When MgFe3Cr8O16 (P-4m2, No. 115) is calculated with derived from Berry phases under strain for piezoelectricity (r²SCAN+U, with HSE06's ε∞), the clamped piezoelectric film sensing FoM is 1.3 GV/m.

We ran derived from Berry phases under strain for piezoelectricity (r²SCAN, with HSE06's ε∞) on Ag2MnGeS4 (I-4, No. 82) and found that its clamped piezoelectric film sensing FoM is 5.4 GV/m.

We ran derived from a symmetry test for piezoelectricity on BiAl(BO3)2 (R-3, No. 148) and found that its clamped piezoelectric film sensing FoM is 0.0 GV/m.

We ran derived from Berry phases under strain for piezoelectricity (r²SCAN+U, with HSE06's ε∞) on Li2Cr(CO3)(PO4) (P21) and found that its clamped piezoelectric film sensing FoM is 3.7 GV/m.